First-principles data

r²SCAN run on Ga2O3 in C2/m, cleavage on the (101) plane, β-gallia-type structure, axes b < c < a, β = 104°, a corrugated cut whose sides interlock by 1.27 Å, with Ga outermost on both sides finished: longitudinal elastic constant normal to the plane = 344 GPa